First-principles data

Task: estimate the RPBE on r2SCAN geometries result for amorphous Ti47N33O20 with one Ti atom replaced by Be (average over sites) (remark: not checked against measurements; a learned potential made the glass; only 2 sites gave a value; sites were chosen for an easy hop of the host's atom).
Answer: ΔE‡ for the hop into a neighboring Ti vacancy 0.58 eV